Calculated properties

We ran r²SCAN+rVV10 on wurtzite MgSe [P63mc] and found that its calculated density is 3.29 g/cc, its energy relative to the most stable decomposition products is 19 meV/atom and its energy of cohesion is 3.71 eV atom⁻¹. Measurements on MgSe (halite type, Fm-3m) find a density of 4.27 g/cm³. Measurements on MgSe (phase not stated) find a cohesive energy of 662 kJ/mol (heats of formation).